Computed values

CrB-type BNb, r2SCAN-relaxed structure, c < a < b / PBEsol + Boltzmann transport with a constant mean free path (remark: not checked against measurements) / relative resistivity change in a transverse magnetic field (orbital effect, averaged over three axes, B times mean free path of 100 T nm) 1.3 % / relative resistivity change in a transverse magnetic field (orbital effect, averaged over three axes, B times mean free path of 1000 T nm) 46 % / orbital LMR at B × MFP = 100 T nm (mean of three axes) 0.83 % / orbital LMR at B × MFP = 1000 T nm (mean of three axes) 28 %
(100)-oriented Si₀.₅Ge₀.₅ with a 2×1 surface whose dimer atoms each carry one F, etch step (*Si)2SiF2 + HF(g) → (*Si)SiF3 + *SiH (HF breaking the Si-Si back bond; once the site has reacted with 1 F2), target Si starting with two Si–F bonds (1.59, 1.59 Å) and two Si–Si bonds (2.33, 2.34 Å), 2.34 Å bond severed, in-plane cell area 1.22 nm² / rev-vdW-DF2//r²SCAN+rVV10 (remark: r2SCAN+rVV10 missed its lab check on barriers; one random arrangement of the alloy) / activation barrier relative to the adsorbed reactants 1.50 eV / energy of the transition state with respect to the infinitely separated reactants 1.05 eV / reverse barrier 2.15 eV
Be-doped polar orthorhombic ZrO₂ (Pca2₁) with Be on 9.38% of cation sites and charge-compensating vacancies on 4.69% of O sites, cell and ions relaxed to zero stress, single Zr₂₉Be₃O₆₁ SQS cell, single-domain state, 1 along the long axis, 3 along P measured from the fluorite phase / HSE (remark: not checked against measurements; a more distorted form of the stress-free polar phase is lower) / elastic stiffness coefficient c44 (Voigt notation) 67 GPa / elastic stiffness coefficient c55 (Voigt notation) 66 GPa / elastic stiffness coefficient c66 (Voigt notation) 83 GPa
HBr on fluorinated α-Al₂O₃(0001), bridging F density 15.3 × 10¹⁴ cm⁻², adsorbed as the whole molecule, 0.73 per square nanometre / r²SCAN+rVV10 (remark: not checked against measurements) / adsorption energy E_ads (negative = exothermic) -0.16 eV